We ran r²SCAN+rVV10 on rescaled PBEsol geometries on the (30-31) surface of Co (P63/mmc) (unreconstructed, terrace ending in a close pair of planes, vicinal to (10-10), lowest-energy edge termination in PBEsol, whose least coordinated atom is Co with 8 neighbours) (remark: not checked against measurements) and found that its work function is 4.83 eV. Experimentally, Co (phase not stated) has a work function of 5 eV (clean surface in vacuum). When the CH3CH(CH3)OH* → CH3CH(CH3)O* + H* step on iridium(111) carrying 2.5 preadsorbed N,N'-dimethylacetamidinate (Me-amd) ligands per nm² (1.61 nm² cell, Me-amd: N,N'-dimethylacetamidinate) is calculated with harmonic transition-state theory on r²SCAN+rVV10//rev-vdW-DF2 (remark: the same calculation in rev-vdW-DF2 missed its lab check on clean surfaces' barriers; may be too fast, as any rise to the separated fragments isn't counted), the log10 of the forward rate constant in s⁻¹ at 200 °C is 6.7, the log10 of the forward rate constant in s⁻¹ at 300 °C is 7.6 and the log10 of the forward rate constant in s⁻¹ at 400 °C is 8.2. When an ordered monolayer of the carboxylic acid C11H5F17O2 (R-COOH → RCOO* + ½ H2, R = 1H,1H,2H,2H-perfluorodecyl) on bare RuAl(110) surface (2.28 molecules/nm², 2 per cell) is calculated with BEEF-vdW on rev-vdW-DF2 geometries (remark: not checked against measurements; r2SCAN+rVV10's magnetism here may be an artefact), the ΔE_rxn per molecule (vs uncoated surface + gas, negative if favourable) is -1.82 eV and the Φ_bare is 4.92 eV. We ran r²SCAN+rVV10 on the reaction B-O + H2S → B-SH + H-O of one molecule with one B-O bond in borophosphosilicate glass (Si28B6P4O75, B:P:Si = 3:2:14) (reactant complex at one typical site, bond length 1.38 Å, attacked B bound to 3 O, leaving O bound to 1 B and 1 P with a bond angle of 142°) (remark: the glass is a bond-switching model) and found that its Bader effective charge of the B being attacked is 2.43 e, its QTAIM charge of the leaving O atom is -1.59 e, its q_Bader(S of the molecule) is 0.09 e and its q_Bader(transferred H) is -0.03 e.